Calculations on barium dihydride (P6_3/mmc, no. 194) with PBE+D3(BJ) yield a theoretical band gap of 1.73 eV.
Calculations on a sheet of Pt3TeSSe4 (uniaxial strain of +0.8% parallel to the shortest primitive vector) with GFN1-xTB (tight binding) yield an energy relative to the unstrained cell of 0.336 meV/atom and a uniaxial stress, positive in tension of 0.339 N/m.
With PBE, we obtain for CrTi6C4Al (P-6m2, no. 187) a net magnetic moment of 0.18 μB/atom.
With PBEsol, we obtain for tantalum vanadium nitride (TaVN2) (P-6m2, no. 187) a lattice constant a of 2.837 Å, a lattice constant c of 5.490 Å, a density of 11.28 g/cm³ and a mean distance to the nearest neighbour of 2.112 Å.